Within transition-state theory on ωB97M-V//r²SCAN+rVV10, the reaction C6H12BO3* + H* → C6H13BO3 at a full inhibitor layer of pinacolborane (bound by HBpin + H* → BC6H12O2* + H2; 2.8 per nm²) on OH-terminated amorphous SiO2 (4.1 OH nm⁻²) (1.45 nm² cell) (remark: r2SCAN+rVV10 missed its lab check on layers' densities and losses; one patch of a glass that a learned potential made; the loss may only thin the layer; the reference surface relaxed to a lower form; the slab has a lower form) is found to have a log10 of the net rate per site in s⁻¹, ignoring competing reactions (150 °C) of -8.5, a log10 of the net rate per site in s⁻¹, ignoring competing reactions (250 °C) of -4.5, a log10 of the net rate per site in s⁻¹, ignoring competing reactions (350 °C) of -1.7 and a log10 of the net rate per site in s⁻¹, ignoring competing reactions (450 °C) of 0.2.
Within r²SCAN on r²SCAN+rVV10 geometries, an N atom (bonded to 2 C and Hf, and to Ru of the surface; one of 3 alike) of intact adsorbed HfCp(NMe2)3 on Ru(0001) (clean surface) (coverage 0.99 per nm²) is found to have a Bader charge of N (ground state) of -1.22 e, a Bader charge of N (with the core hole, counting its charge) of -1.19 e and an adsorbate's gain of Bader electrons with the core hole (which overstates the charge transfer) of 0.68.